Calculated properties

Calculations on the reaction N-H* + AlH3(NMe3) → N-AlH2(NMe3)* + H2 (AlH3(NMe3) = trihydrido(trimethylamine)aluminium) on amorphous Si3N4, surface groups: 4.3 NH2/nm² + 4.3 NH/nm² (A = 1.16 nm² per cell) with r²SCAN+rVV10 (remark: its edge-sharing tetrahedra may be unusually reactive; one patch of a glass that a learned potential made; the slab has a lower form) yield a newly formed Al-N bond length in the product of 1.82 Å.
With r²SCAN+rVV10, we obtain for the reaction AlCl3(g) + NH2* → NH(AlCl2)* + HCl(g) (exchange with a surface group; the two bonds swap partners) at a surface Ga atom on otherwise H-covered GaN(0001) (H on three top atoms in four, a neighbouring Ga bears H, 1.05 nm² cell) (remark: the surface rearranged as it relaxed) a new Al-N bond length in the product of 1.76 Å.
Calculations on the reaction OH* + aniline → NHPh* + H2O (surface group's replacement) on OH-terminated α-Al2O3(0001) with a bridging-OH coverage of 15.3 per nm² (A = 1.37 nm² per surface cell) with r²SCAN+rVV10 (remark: the product isn't quite the equation's) yield a new Al-N bond length in the product of 1.83 Å.
Calculations on the reaction O-AlMeCl* + NH3 → O-AlCl(NH2)* + CH4 (co-reactant's ligand exchange; following O-H* + AlMe2Cl → O-AlMeCl* + CH4; the grafted Al is bonded to one O and one OH of the surface) on α-cristobalite SiO2(101) with 4.9 Q3 silanols (single Si-OH) per nm² (A = 1.63 nm² per surface cell) with r²SCAN+rVV10 yield a new Al-N bond length in the product of 1.81 Å and a new H-O bond length in the product of 1.00 Å.
With r²SCAN+rVV10, we obtain for the reaction N-AlEt2* + NH3 + NH3 → N-AlEt(NH2)* + C2H6 + NH3 (co-reactant's ligand exchange; following N-H* + AlEt3 → N-AlEt2* + C2H6; the grafted Al is bonded to one N and one NH2 of the surface) on AlN(10-10) with Al-NH2 and N-H surface groups, one on each top Al and N atom (A = 0.93 nm² per surface cell) a new Al-N bond length in the product of 1.80 Å.